Computed values

Q: What does DD-PBE0 on HSE06 geometries give for the Sr_Zr-Nb_Zr complex in m-zirconium(IV) oxide (charge 0, spin 1/2, about C1 symmetry, nucleus: Zr with 7 O at 1.98 to 2.49 Å, 2.1 Å from the atom with the most spin) (remark: this charge is never the stable one)?
A: The ⁹¹Zr quadrupole coupling constant CQ is -53.0 MHz and the net unpaired spin inside the atomic Voronoi polyhedron is -0.014 electrons.